Q: What does DFT (LDA) give for KAgH2F4 (space group I422)?
A: The volume is 11.1 Å³ per atom.

Task: estimate the r2SCAN+rVV10 result for rhombohedral AlB4N5 (space group R3m).
Answer: hole mass (harmonic mean over directions) 0.929 m_e

Task: estimate the DFT-PBEsol result for cubic CsK2Bi (space group Fm-3m).
Answer: volume 41.2 Å³ per atom

Q: What does DFT-PBEsol give for tetragonal CuInSn (space group P42/mmc)?
A: The resistivity at 300 K is 7.5 μΩ cm.

Task: estimate the DFT-HSE06 result for orthorhombic MnCoB (space group Ima2).
Answer: density of states within about 0.4 eV of the Fermi level 0.208 states/eV per atom, spin polarisation near the Fermi level 10.35 %, highest zone-centre vibration of the computed cell 577.5 cm⁻¹ and largest spin moment on one atom 3.510 μB

Task: estimate the r2SCAN+rVV10 result for monoclinic W4S5Se3 (space group Pm).
Answer: formation energy -0.72 eV per atom

Task: estimate the DFT-r2SCAN result for monoclinic Nb4Co5Ir3 (space group P2/m) (remark: doubtful).
Answer: volume 14.1 Å³ per atom

Q: What does DFT-r2SCAN give for rhombohedral CuGaW2O6 (space group R3)?
A: The volume is 10.4 Å³ per atom.

Q: What does DFT-HSE06 give for Sn3Ge5 (space group Cm) (+3% biaxial strain in the (001) plane)?
A: The volume is 28.4 Å³ per atom.

Task: estimate the DD-r2SCANH result for 27R-silicon carbide (under uniaxial strain of +2% in the [0001] direction, other dimensions fixed).
Answer: calculated smallest direct gap 4.540 eV
Experimentally, unstrained SiC (cubic, F-43m) has a smallest direct gap of 6.0 eV (300 K).

Q: What does DFT-PBEsol give for hexagonal CaRh3Ga2 (space group P6/mmm) (remark: doubtful)?
A: The density of states within about 0.2 eV of the Fermi level is 0.529 states/eV per atom.

Task: estimate the PET-OMat-S (machine-learned potential) result for orthorhombic ZrVW (space group Imma).
Answer: volume 17.7 Å³ per atom

Task: estimate the PBEsol+SOC result for Mg2PtRhCu4 (space group I4/mmm).
Answer: density of states within about 0.2 eV of the Fermi level 0.308 states/eV per atom

Q: What does DFT-PBEsol give for Cs4Si2As3P (space group Cm)?
A: The static dielectric constant is 10.7.

Task: estimate the r2SCAN+D3(BJ) result for orthorhombic copper germanate (remark: not the ground state).
Answer: longest distance from O to its first shell of neighbours 1.933 Å

Q: What does PBEsol+U+SOC give for EuGe2 (space group I4/mmm)?
A: The density of states within about 0.2 eV of the Fermi level is 0.507 states/eV per atom, the largest spin moment on one atom is 6.655 μB and the largest orbital moment on one atom, in size is 0.057 μB.

Q: What does DFT-PBEsol give for Cs2NaNbSe4 (space group I-42m)?
A: The lowest optical phonon at the zone centre (negative if imaginary) is 32.98 cm⁻¹, the mean electronic relative permittivity is 4.691 and the long-wavelength refractive index (mean over directions) is 2.166.

Q: What does DFT-HSE06 give for tetragonal AgGeSeF (space group P4/nmm)?
A: The calculated band gap is 1.67 eV.

Q: What does DFT-HSE06 give for Hf2C (space group P-31m) (on the lattice of Ta2C)?
A: The calculated band gap is 0.00 eV.

Q: What does N12 give for orthorhombic In3BAl2Sb6 (space group Pmm2)?
A: The volume is 29.4 Å³ per atom.

Task: estimate the sX-LDA result for tetragonal Ba2Zn2OSe2F2 (space group I4/mmm).
Answer: calculated smallest direct gap 2.804 eV

Q: What does DFT-PBEsol give for tetragonal BaYSe2F (space group P4/mmm)?
A: The mean electron effective mass is 0.31 electron masses.

Q: What does DFT-r2SCAN give for cubic Ba2ZnSeO6 (space group Fm-3m) ((001) in-plane biaxial strain of +2.4%)?
A: The density is 6.629 g/cm³, the mean distance to the nearest neighbour is 2.049 Å, the shortest distance from Ba to its first shell of neighbours is 2.821 Å, the longest distance from Ba to its first shell of neighbours is 2.888 Å and the strain normal to the (001) plane is -2.991 %.

Task: estimate the PET-OMat-S (machine-learned potential) result for tetragonal TaNbPdNi (space group P4mm).
Answer: lowest optical phonon at the zone centre (negative if imaginary) 122.2 cm⁻¹